Task: estimate the PBEsol result for the (010) surface of Ca2YAu2AgIn3 (Amm2) (13.5 Å film) (remark: doubtful).
Answer: DOS within ~0.2 eV of E_F 0.665 states/eV per atom

Q: What does HSE06 give for a (10-10) film of RuCoCu (about 9 Å thick)?
A: The DOS within ~0.2 eV of E_F is 0.362 states/eV per atom, the spin polarisation near the Fermi level is -22.89 % and the maximum local spin moment is 2.303 μB.

Q: What does HISS give for the (112̄0) CuO₂Br surface (R3̄m) (9.4 Å film)?
A: The DOS within ~0.2 eV of E_F is 0.076 states/eV per atom, the spin polarisation near the Fermi level is 43.70 % and the maximum local spin moment is 1.022 μB.

Q: What does r2SCAN give for the (100) surface of CaNi2In2 (I4/mmm) (8.6 Å film)?
A: The DOS within ~0.2 eV of E_F is 0.644 states/eV per atom.

Q: What does BLYP give for a film with its surfaces parallel to the (010) planes of Ti₃V₂C₅ (about 8 Å thick, with Zr for the outermost Ti)?
A: The DOS within ~0.2 eV of E_F is 0.272 states/eV per atom.

Q: What does r2SCAN+SOC give for the (112̄0) BaLaZn₂Si₂ surface (P3̄m1) (4.2 Å film)?
A: The DOS within ~0.2 eV of E_F is 0.800 states/eV per atom.

Q: What does HSE12s+SOC give for the (101) NbRh surface (P4/mmm) (11.4 Å film) (remark: doubtful: the cells may differ in a second way, such as a distortion that only some of them made, so their differences needn't come from the stated change)?
A: The DOS within ~0.2 eV of E_F is 0.554 states/eV per atom.

Task: estimate the r2SCAN result for the (100) surface of Ni4InSn6 (I-42m) (10.1 Å film).
Answer: DOS within ~0.2 eV of E_F 0.564 states/eV per atom

Task: estimate the PBEsol result for the (112̄0) ordered Zr₀.₇₅Ti₀.₂₅As surface (P3m1) (9.3 Å film).
Answer: DOS within ~0.2 eV of E_F 0.612 states/eV per atom

Task: estimate the LDA result for the (100) HfNi₇As₂ surface (I4/mmm) (3.7 Å film).
Answer: DOS within ~0.2 eV of E_F 0.449 states/eV per atom

Q: What does LDA give for the (110) Pt₄Ni surface (I4/m) (8.6 Å film)?
A: The DOS within ~0.2 eV of E_F is 1.976 states/eV per atom, the spin polarisation near the Fermi level is -14.74 % and the maximum local spin moment is 0.591 μB.

Task: estimate the r2SCAN+SOC result for Ta4W3 (Cm).
Answer: DOS within ~0.2 eV of E_F 0.763 states/eV per atom

Task: estimate the LDA result for a film with its surfaces parallel to the (100) planes of SrAg₅In (about 7 Å thick, with Au for the outermost Ag).
Answer: DOS within ~0.2 eV of E_F 0.359 states/eV per atom

Q: What does LDA give for the (101̄0) LaAg₂Zn surface (R3̄m) (7.9 Å film) (remark: doubtful: the cells may differ in a second way, such as a distortion that only some of them made, so their differences needn't come from the stated change)?
A: The DOS within ~0.2 eV of E_F is 0.736 states/eV per atom.

Task: estimate the PBEsol result for the (100) La₅CoAu₂ surface (Pbam) (4.5 Å film).
Answer: DOS within ~0.2 eV of E_F 1.298 states/eV per atom

Task: estimate the LDA result for the (001) Ti₂Nb surface (I4/mmm) (8.7 Å film).
Answer: DOS within ~0.2 eV of E_F 1.803 states/eV per atom

Task: estimate the PBEsol result for Ti2Cr2C3 (C2/m).
Answer: DOS within ~0.2 eV of E_F 0.660 states/eV per atom

Q: What does PBEsol give for the (101) Sc₅Ru₄In surface (P4/mmm) (9.4 Å film) (remark: doubtful)?
A: The DOS within ~0.2 eV of E_F is 0.880 states/eV per atom.

Task: estimate the HSE06 result for the (001) Ni₂Al₅ surface (C2/c) (16.5 Å film).
Answer: DOS within ~0.2 eV of E_F 0.284 states/eV per atom

Task: estimate the r2SCAN+SOC result for ZrNbGa (I4/mmm).
Answer: DOS within ~0.2 eV of E_F 0.804 states/eV per atom

Task: estimate the r2SCAN+rVV10 result for the (101̄0) CoMoAs₂ surface (P6₃/mmc) (14.8 Å film).
Answer: DOS within ~0.2 eV of E_F 0.616 states/eV per atom

Task: estimate the HSE06 result for the (101̄0) Y₃Ag₂Al surface (P3̄m1) (17.5 Å film).
Answer: DOS within ~0.2 eV of E_F 0.557 states/eV per atom

Q: What does PBEsol give for the (010) MnFeS₃ surface (P2₁/m) (6.5 Å film) (remark: doubtful)?
A: The DOS within ~0.2 eV of E_F is 0.653 states/eV per atom, the spin polarisation near the Fermi level is -13.57 % and the maximum local spin moment is 1.769 μB.

Q: What does LDA give for the (010) surface of CaPdGe (P21/c) (8.6 Å film)?
A: The DOS within ~0.2 eV of E_F is 0.580 states/eV per atom.